{"formula": "L12 FePd3", "sg": "No. 221", "case": "uniaxial strain ε = -2.4% along [110]", "xc": "hybrid DFT (HSE06)", "density of states within about 0.2 eV of the Fermi level [states/eV per atom]": 0.324, "spin polarisation near the Fermi level [%]": -51.79, "largest spin moment on one atom [μB]": 3.852, "energy relative to the unstrained cell [meV/atom]": 5.054, "uniaxial stress, positive in tension [GPa]": -5.226, "expt.": "unstrained FePd3 (AuCu3 type, Pm-3m): ordered moment = 2.73 μB (for Fe, literature value, atomic order possibly incomplete)"}
{"formula": "HfSn2", "sg": "No. 63", "xc": "optB88-vdW", "calculated band gap [eV]": 0.00}
{"formula": "TiNb3CN3", "sg": "No. 156", "case": "under biaxial strain of +1.6% in the (0001) plane, other dimensions fixed", "xc": "DFT (PBEsol)", "density of states within about 0.2 eV of the Fermi level [states/eV per atom]": 0.445, "energy relative to the unstrained cell [meV/atom]": 9.624, "mean in-plane stress, positive in tension [GPa]": 9.155}
{"formula": "NbAl5", "sg": "No. 155", "xc": "PBEsol+DMFT", "largest lasting moment of a d shell in the paramagnet [μB]": 0.083, "largest instantaneous moment of a d shell [μB]": 1.751, "mass enhancement of the quasiparticles": 1.062}
{"formula": "ReFe2Si", "sg": "No. 225", "xc": "PET-OMat-S (machine-learned potential)", "volume [Å³ per atom]": 12.0}
{"formula": "Cu5Au5Sn2", "sg": "No. 3", "case": "pressurized to 5 GPa", "xc": "DFT (r2SCAN)", "lattice constant a [Å]": 5.353, "lattice constant b [Å]": 4.652, "lattice constant c [Å]": 7.398, "density [g/cm³]": 13.92, "mean distance to the nearest neighbour [Å]": 2.681, "shortest distance from Sn to its first shell of neighbours [Å]": 2.678}
{"formula": "Rb2Al2BiAsH2", "sg": "No. 6", "case": "-2.4% axial strain along [010] at fixed cross-section", "xc": "PET-MAD-S 1.6+D3(BJ) (machine-learned potential)", "energy relative to the unstrained cell [meV/atom]": 3.261, "uniaxial stress, positive in tension [GPa]": -1.722}
{"formula": "Tl3SbF6", "sg": "No. 146", "xc": "DFT (PBEsol)", "formation energy [eV per atom]": -1.94}